Simulation summary

At the PBEsol+D3(BJ) level, a sheet of BiSbSe2Te (two layers, parallel, Se over Te) shows an electron affinity (EA) of 4.7 eV.
According to rev-vdW-DF2, a 2D sheet of CoCl$_2$ (parallel bilayer, Cl-on-Cl stacking) has a VBM depth below vacuum of 6.4 eV.
According to PBE, Cu has a density of states within about 0.4 eV of the Fermi energy of 0.303 states/eV per atom, a directionally averaged bare plasma frequency of 8.926 eV and an orientation-averaged ρλ product of 6.776 10⁻¹⁶ Ω m². Experimentally, Cu (Fm-3m) has a plasma energy of 8.7 eV (Drude fit with constant interband permittivity).
According to PBEsol, Zr2SiGeO8 in I-4 has an a-axis lattice constant of 4.805 Å, a lattice parameter c of 10.50 Å, a ρ of 5.631 g/cc, a mean nearest-neighbour distance of 1.790 Å and a mean separation ⟨d⟩ between zirconium and its 8 closest neighbors of 2.200 Å.
According to PBEsol, MnCoAs$_2$P$_2$ in P2/m ((1,1) superlattice) has a density of states within about 0.4 eV of the Fermi energy of 0.422 states/eV per atom, a spin polarization near the Fermi level of -39.13 % and a max. atomic spin moment m$_s$ of 0.580 μB.
According to PW91, Pt$_2$GeSi in Pmn2$_1$ has an E$_f$ of -0.5 eV/atom.
At the rev-vdW-DF2 level, a 2D sheet of GeSb$_2$STe$_3$ (parallel bilayer, Te-on-Te stacking) (remark: doubtful: the k-mesh, or the interpolation on it, may be too coarse) shows a work function of 4.4 eV.
According to LDA, MgCdZn2O4 in P-4m2 (1 + 1 superlattice) has a ρ of 5.548 g/cc, a mean nearest-neighbour distance of 1.981 Å, an a-axis lattice constant of 3.270 Å, a lattice parameter c of 9.280 Å, a mean separation ⟨d⟩ between magnesium and its 4 closest neighbors of 1.952 Å and a mean separation ⟨d⟩ between cadmium and its 4 closest neighbors of 2.164 Å.
At the PBEsol level, CoPtGeSi in P4mm shows an E$_f$ of -0.4 eV/atom.
According to HSEsol, a sheet of SnS2 (two layers, parallel, S over S) has an electron affinity (EA) of 5.1 eV.
At the PBEsol level, a 2D sheet of WTe$_2$ (two stacked monolayers, same orientation, tellurium over hollow sites) (remark: doubtful) shows an electron affinity (EA) of 3.7 eV.
At the PBE+D4 level, a sheet of Bi2Se3 shows an E$_f$ of -0.3 eV/atom.
At the PET-OMAD-S+D3(BJ) (machine-learned potential) level, Mo$_2$W$_2$S$_4$Se$_3$Te in Pm ((1,1) superlattice) shows a VRH shear modulus G of 47.25 GPa, a Hill-averaged Young's modulus of 117.5 GPa, a highest phonon frequency at q = 0 for the cell used in the calculation of 417.1 1/cm and a Hill-averaged Poisson ratio of 0.244.
At the RPBE level, B$_2$TaNbO$_8$ in I$\bar{4}$m2 ((1,1) superlattice) shows a computed band gap E$_g$ of 3.1 eV.
At the RPBE level, L10 NiFe in P4/mmm (remark: doubtful: it includes the strain energy of another functional's geometry) shows an E$_f$ of -0.1 eV/atom.
According to revPBE+D3(BJ), a sheet of CuI (two layers, parallel, I over Cu) has a bilayer binding energy of 0.472 J/m^2.